First-principles data

We ran optB88-vdW//rev-vdW-DF2 on surface-bound Al(CH3CH(CH2)CH3) on IrAl (110), Al/Ir-terminated (remark: the same calculation in rev-vdW-DF2 missed its lab check) and found that its formation energy (against Al(s), CH4(g) and H2(g)) is 0.40 eV. When CH2N adsorbed on Si-terminated ZrSi2(021) (axes c < a < b) is calculated with rev-vdW-DF2 (remark: this method missed its lab check), the formation energy (against CH4(g), NH3(g) and H2(g)) is 0.62 eV.